DFT results

According to rev-vdW-DF2, the surface step WO(OH)* + H* ⟶ WO* + H2O* on tetragonal WSi2(112) terminated by Si (remark: this method missed its lab check; the saddle is only one stage's, and another may be higher; DFT didn't follow the whole path) has an energy barrier measured from the isolated adsorbed reactants of 1.77 eV.
At the DFT-HSE06 level, Sn:ZrO2, monoclinic P21/c, with Sn on 3.12% of cation sites and uncompensated V_O on 1.56% of O sites (0 GPa, Zr31SnO63 quasirandom supercell, single configuration) (remark: not checked against measurements) shows a pseudocubic lattice parameter, shortest axis of 5.139 Å, a middle pseudocubic lattice parameter of 5.206 Å and a longest cell edge in the pseudocubic setting of 5.323 Å.